With LAK on r2SCAN geometries, we obtain for an In atom (neighbours O at 2.10, 2.20, 2.21, 2.27, 2.31 and 2.54 Å; nearest metal Ga at 3.05 Å; 4.62 Å from the defect) at an O vacancy (charge +1; the missing O was bonded to 2 In and 2 Zn; nearest metals In at 2.0 Å, Zn at 2.2 Å, Zn at 2.6 Å, In at 3.2 Å and In at 3.5 Å) in In-Ga-Zn oxide (amorphous, 4:2:3 metal atomic ratio) (remark: a learned potential made the glass; it may ionize in a larger cell; this form is never the stable one in HSE06) an integrated s spin density within the atom's PAW sphere of 0.009 electrons, an on-site p spin magnetisation within the PAW radius of -0.001 electrons and a d-orbital spin population in the atom's PAW sphere of -0.001 electrons.

Calculations on a surface Si vacancy on Pd/Si-terminated Pd₂Si(0001) (Fe₂P structure) (ideal surface with the energetically preferred termination) with PBEsol (remark: the same calculation in r2SCAN missed its lab check on pure metals' adatoms; the crystal distorts easily, so it may depend on the cell) yield a migration energy of 1.06 eV and a total activation energy of diffusion (E_form + E_mig), stoichiometric crystal at 300 °C of 1.92 eV.